At the r2SCAN level, MgPd2Ga8 in C2/m shows a real relative permittivity (n² − k²) at 633 nm of -14 and an optical dielectric constant (imaginary part, 633 nm) of 30. According to r2SCAN, Pt2Te in C2/m has a real relative permittivity (n² − k²) at 633 nm of -8.1 and an optical dielectric constant (imaginary part, 633 nm) of 21. At the r2SCAN level, Sc2Pd2Au in P4/mbm shows a real relative permittivity (n² − k²) at 633 nm of -1.5 and an optical dielectric constant (imaginary part, 633 nm) of 13. According to r2SCAN, HfNb2Mo2 in Cmcm has a real relative permittivity (n² − k²) at 633 nm of -3.0 and an optical dielectric constant (imaginary part, 633 nm) of 25. At the r2SCAN level, Zr3Ru2Zn in P4/mmm shows a real relative permittivity (n² − k²) at 633 nm of 0.57 and an optical dielectric constant (imaginary part, 633 nm) of 26. At the r2SCAN level, Hf2ZnGa in Amm2 shows a real relative permittivity (n² − k²) at 633 nm of 0.98 and an optical dielectric constant (imaginary part, 633 nm) of 11. At the r2SCAN level, YZnIn in P63mc shows a real relative permittivity (n² − k²) at 633 nm of -4.1 and an optical dielectric constant (imaginary part, 633 nm) of 21. At the r2SCAN level, LaCuGe2 in Cmcm shows a real relative permittivity (n² − k²) at 633 nm of -1.8 and an optical dielectric constant (imaginary part, 633 nm) of 22. According to r2SCAN, Zr6AlSb2 in P-62m has a real relative permittivity (n² − k²) at 633 nm of -4.9 and an optical dielectric constant (imaginary part, 633 nm) of 21. According to r2SCAN, CoNi in P-6m2 has a real relative permittivity (n² − k²) at 633 nm of -7.3 and an optical dielectric constant (imaginary part, 633 nm) of 35. At the r2SCAN level, Ca3Pt2 in R-3 shows a real relative permittivity (n² − k²) at 633 nm of -3.1 and an optical dielectric constant (imaginary part, 633 nm) of 12. According to r2SCAN, Sc2RhPd in Fm-3m has a real relative permittivity (n² − k²) at 633 nm of -4.5 and an optical dielectric constant (imaginary part, 633 nm) of 9.1. According to r2SCAN, Ni6Sn2P in P-62m has a real relative permittivity (n² − k²) at 633 nm of -5.0 and an optical dielectric constant (imaginary part, 633 nm) of 24. At the r2SCAN level, WPd9Zn2 in P4/mmm shows a real relative permittivity (n² − k²) at 633 nm of -12 and an optical dielectric constant (imaginary part, 633 nm) of 32. At the r2SCAN level, Fe5Ni4 in I4/mmm shows a real relative permittivity (n² − k²) at 633 nm of -7.5 and an optical dielectric constant (imaginary part, 633 nm) of 27. At the r2SCAN level, AgAu2Al2 in P4/mbm shows a real relative permittivity (n² − k²) at 633 nm of -26 and an optical dielectric constant (imaginary part, 633 nm) of 22. At the r2SCAN level, Mg2Ag3Al in Cmcm shows a real relative permittivity (n² − k²) at 633 nm of -4.7 and an optical dielectric constant (imaginary part, 633 nm) of 25. At the r2SCAN level, LiCeGe2 in Pnma shows a real relative permittivity (n² − k²) at 633 nm of 11 and an optical dielectric constant (imaginary part, 633 nm) of 16. At the r2SCAN+rVV10 level, AgCdSb in F-43m shows a real relative permittivity (n² − k²) at 633 nm of 17 and an optical dielectric constant (imaginary part, 633 nm) of 23. At the r2SCAN level, MgCu7 in Fm-3m shows a real relative permittivity (n² − k²) at 633 nm of -12 and an optical dielectric constant (imaginary part, 633 nm) of 6.0. According to r2SCAN, C15 NpIr2 has a real relative permittivity (n² − k²) at 633 nm of -7.6 and an optical dielectric constant (imaginary part, 633 nm) of 36. At the r2SCAN level, CaYRhPt in P4mm shows a real relative permittivity (n² − k²) at 633 nm of -11 and an optical dielectric constant (imaginary part, 633 nm) of 12. According to r2SCAN+rVV10, AgGe3Te4 in Imm2 has a real relative permittivity (n² − k²) at 633 nm of -6.2 and an optical dielectric constant (imaginary part, 633 nm) of 44. At the r2SCAN level, YSc2Cu4Ge4 in Immm shows a real relative permittivity (n² − k²) at 633 nm of 9.9 and an optical dielectric constant (imaginary part, 633 nm) of 21.